Calculated properties

[HSE06 on r²SCAN geometries] am-InGaZnO4, O atom (bonded to 2 In and 2 Ga at 1.87 to 2.45 Å), melt-quench model no. 4, without defects (remark: such values missed their lab check; a learned potential made the glass; the sign means little, as η is near 1): ¹⁷O quadrupolar coupling constant C_Q = 2.54 MHz
[r²SCAN] In-Ga-Zn oxide (amorphous, 4:2:3 metal atomic ratio), O atom (bonded to 1 In, 1 Ga and 1 Zn; 3.34 Å from the defect) (the higher in coupling of 2 such) at an O vacancy holding one H (charge -1; as H on metal; the missing O was bonded to 2 In and 2 Zn; nearest metals In at 2.1 Å, Zn at 2.2 Å, Zn at 2.3 Å, In at 2.4 Å and In at 2.8 Å) (remark: such values missed their lab check; a learned potential made the glass; it may ionize in a larger cell; metals trap two of the electrons, and in HSE06 such forms are almost never as stable as charge +1): ¹⁷O quadrupolar coupling constant C_Q = 5.35 MHz, asymmetry η_Q of the quadrupole coupling tensor = 0.50
[r²SCAN] In-Ga-Zn oxide (amorphous, 2:1:2 metal atomic ratio), O atom (bonded to 2 In and 1 Zn; 3.45 Å from the defect) at an O vacancy (charge +2; the missing O was bonded to 3 In and 1 Zn; nearest metals In at 2.1 Å, Zn at 2.1 Å, In at 2.3 Å, In at 2.7 Å and In at 3.3 Å) (remark: such values missed their lab check; a learned potential made the glass): ¹⁷O quadrupolar coupling constant C_Q = 5.13 MHz, asymmetry η_Q of the quadrupole coupling tensor = 0.43
[r²SCAN with semicore states] amorphous In-Ga-Zn oxide (In:Ga:Zn = 2:3:1), O atom (bonded to 3 Ga at 1.83 to 1.96 Å), defect-free, quenched sample 2 (remark: such values missed their lab check; a learned potential made the glass): ¹⁷O quadrupolar coupling constant C_Q = 5.25 MHz